Computed values

| compound | symmetry | case | functional | remark | initial-state Sr 3d core-level binding energy shift relative to the pristine crystal, averaged over 3 atoms at 3.0 Å from the defect center (lower value of 2 inequivalent site types at that distance) [eV] | Sr 3d BE shift vs. defect-free bulk in the initial-state approximation (single atom 3.0 Å from the defect centre, higher-valued of 2 environments at this distance) [eV] | Ti 2p initial-state CLS (binding-energy scale, perfect-crystal reference) of one atom at a distance of 3.1 Å from the defect centre [eV] | mean initial-state Ti 2p binding energy shift of 2 atoms at 3.9 Å from the defect centre, relative to the pristine crystal [eV] | Sr 3d initial-state CLS (binding-energy scale, perfect-crystal reference) of one atom at a distance of 3.9 Å from the defect centre [eV] | Ti 2p initial-state CLS (binding-energy scale, perfect-crystal reference) of one atom at a distance of 4.8 Å from the defect centre [eV] |
|---|---|---|---|---|---|---|---|---|---|---|
| tetragonal SrTiO3 | I4/mcm | Mg on Ti's site next to a vacancy of O, charge 0, on the O site with 2 Ti at 1.96 Å and 4 Sr at 2.76 Å | DFT-r2SCAN | such values missed their lab check, which had only other elements | -0.14 | -0.09 | -0.42 | -0.22 | 0.18 | -0.22 |